DFT results

SrTlPb [#194] | r²SCAN | width of the photon-energy interval showing hyperbolic behaviour 0.00 eV | chroma in the L*a*b* color space 1 | L* value 86 | colour coordinate a* 1 | b* 1 | minimum ħω_p over polarizations 4.61 eV
CaMgCd2 [#225] | r²SCAN | width of the photon-energy interval showing hyperbolic behaviour 0.00 eV | chroma in the L*a*b* color space 14 | L* value 87 | colour coordinate a* -1 | b* 14 | minimum ħω_p over polarizations 6.13 eV
CaNb2B6 [#191] | r²SCAN | width of the photon-energy interval showing hyperbolic behaviour 0.00 eV | chroma in the L*a*b* color space 3 | L* value 76 | colour coordinate a* -1 | b* -3 | minimum ħω_p over polarizations 2.45 eV
Ag16O5 [#111] | r²SCAN | width of the photon-energy interval showing hyperbolic behaviour 0.00 eV | chroma in the L*a*b* color space 13 | L* value 66 | colour coordinate a* -6 | b* 12 | minimum ħω_p over polarizations 0.08 eV
YPt [#221] | r²SCAN | width of the photon-energy interval showing hyperbolic behaviour 0.00 eV | chroma in the L*a*b* color space 17 | L* value 75 | colour coordinate a* -2 | b* 17 | minimum ħω_p over polarizations 7.08 eV
Sc2B [#166] | r²SCAN | width of the photon-energy interval showing hyperbolic behaviour 0.00 eV | chroma in the L*a*b* color space 4 | L* value 72 | colour coordinate a* 4 | b* 0.00 | minimum ħω_p over polarizations 2.47 eV
Zr2CH2 [#164] | r2SCAN+rVV10 | width of the photon-energy interval showing hyperbolic behaviour 0.00 eV | chroma in the L*a*b* color space 6 | L* value 76 | colour coordinate a* 0.00 | b* 6 | minimum ħω_p over polarizations 4.29 eV
MgMo2Pt [#216] | r²SCAN | width of the photon-energy interval showing hyperbolic behaviour 0.00 eV | chroma in the L*a*b* color space 5 | L* value 80 | colour coordinate a* -5 | b* 2 | minimum ħω_p over polarizations 2.39 eV
CaAuZn [Pnma] | r²SCAN | width of the photon-energy interval showing hyperbolic behaviour 0.00 eV | chroma in the L*a*b* color space 7 | L* value 80 | colour coordinate a* -2 | b* -6 | minimum ħω_p over polarizations 4.34 eV
MgPdIn [#62] | r²SCAN | width of the photon-energy interval showing hyperbolic behaviour 0.00 eV | chroma in the L*a*b* color space 3 | L* value 83 | colour coordinate a* -1 | b* 3 | minimum ħω_p over polarizations 5.43 eV
Na2CaTl [P4mm] | r2SCAN+rVV10 | width of the photon-energy interval showing hyperbolic behaviour 0.00 eV | chroma in the L*a*b* color space 6 | L* value 88 | colour coordinate a* 1 | b* 5 | minimum ħω_p over polarizations 4.53 eV
Na2InSn [#164] | r2SCAN+rVV10 | width of the photon-energy interval showing hyperbolic behaviour 0.00 eV | chroma in the L*a*b* color space 10 | L* value 77 | colour coordinate a* 2 | b* -9 | minimum ħω_p over polarizations 1.60 eV
Rb2BiSe6 [#148] | r2SCAN+rVV10 | width of the photon-energy interval showing hyperbolic behaviour 0.00 eV | chroma in the L*a*b* color space 10 | L* value 56 | colour coordinate a* -8 | b* 5 | minimum ħω_p over polarizations 2.01 eV
Ba3CaPt [#160] | r²SCAN | width of the photon-energy interval showing hyperbolic behaviour 0.00 eV | chroma in the L*a*b* color space 15 | L* value 73 | colour coordinate a* -3 | b* 15 | minimum ħω_p over polarizations 1.48 eV
NaBaNiGe [#63] | r²SCAN | width of the photon-energy interval showing hyperbolic behaviour 0.00 eV | chroma in the L*a*b* color space 12 | L* value 74 | colour coordinate a* -1 | b* 12 | minimum ħω_p over polarizations 1.65 eV
CoIrP [F-43m] | r²SCAN | width of the photon-energy interval showing hyperbolic behaviour 0.00 eV | chroma in the L*a*b* color space 12 | L* value 79 | colour coordinate a* -1 | b* 12 | minimum ħω_p over polarizations 6.73 eV